formula & space group & method & electron band mass [m_e] & experiment \\
\hline
Rb4YbI6 & R-3c & r2SCAN+rVV10 & 0.33 & - \\
Er₃Ga₅O₁₂ garnet & - & DFT (r2SCAN) & 0.34 & - \\
stishovite (SiO2) & P42/mnm & DFT (r2SCAN) & 0.45 & SiO2 (amorphous): electron mass = 0.5 m_e (film, tunnelling effective mass, thermally grown thin oxide, Fowler-Nordheim tunnelling) \\
BiZnCrO₅ & P2₁/c, no. 14 & r2SCAN+U & 4.90 & - \\
Ba₂Cd₂O₂SeS & P3m1, no. 156 & r2SCAN+rVV10 & 0.27 & - \\
K4Np3MoO12 & Im-3m & DFT (r2SCAN) & 2.30 & - \\
BaSn₂F₆ & C2/c, no. 15 & DFT (r2SCAN) & 1.30 & - \\
C₇H₅ClN₂O₃ & P2₁/c, no. 14 & r2SCAN+rVV10 & 22.00 & - \\
PbLuAuS₃ & Cmcm, no. 63 & DFT (r2SCAN) & 0.43 & - \\
Na₄NdHo₃Te₈ & R3̄m, no. 166 & r2SCAN+rVV10 & 0.48 & - \\
Ca₂AgNi₂V₃O₁₂ & I4₁/acd, no. 142 & r2SCAN+U & 18.00 & - \\
NaCa₂ScBr₈ & P2/m, no. 10 & r2SCAN+rVV10 & 11.00 & - \\
La₂RhRuO₈ & P1̄, no. 2 & DFT (r2SCAN) & 37.00 & - \\
MnW₂Se₂S₄ & Pc, no. 7 & r2SCAN+rVV10 & 3.90 & - \\
Li2Ca2IrO6 & C2/m & DFT (r2SCAN) & 9.20 & - \\
xenotime TbPO₄ & - & DFT (r2SCAN) & 1.70 & - \\